Simulation summary

Formula  Space group  System  Method  Result
Co-Fe compound Co3Fe  C2/m, no. 12  +2.4% biaxial strain in the (001) plane  PBEsol  mean density of states in a window of roughly ±0.2 eV centred on EF 1.003 states/eV per atom; Fermi-surface average of vF 2.867 10⁵ m/s; spin polarization P close to the Fermi level -65.13 %; largest single-site spin moment (m_max) 2.511 μB; mean biaxial stress (tension positive) 5.820 GPa
ordered Zr0.5Ti0.5Si  P2_1/m, no. 11  -0.8% biaxial strain in the (001) plane  vdW-DF-C09  mean density of states in a window of roughly ±0.2 eV centred on EF 0.302 states/eV per atom